Simulation summary

Crystal; Symmetry; Case; Method; Remark; Highest zone-center phonon frequency [cm⁻¹]
Ruddlesden-Popper Sr3Fe2O6; -; -; GGA-PBEsol; "not the ground state; without LO-TO splitting"; 560
MnHgSeTe; P3m1; -; PET-OMat-S (machine-learned potential); "not the ground state; without LO-TO splitting"; 208
VPt; P4/mmm; -2% uniaxial strain along [001]; HSE; without LO-TO splitting; 254
B4P2AsSb; #115; -; rev-vdW-DF2; without LO-TO splitting; 729
Li4BaSb2; R-3m; -; r²SCAN; without LO-TO splitting; 367
AgAu5Zn2; I4/mmm; -; r²SCAN; without LO-TO splitting; 179
K2NiF4-type Ba2ZrO4; -; -1% axial strain in the [100] direction; GGA-PBEsol; without LO-TO splitting; 553
Ga6PAs5; #115; -; r²SCAN; without LO-TO splitting; 358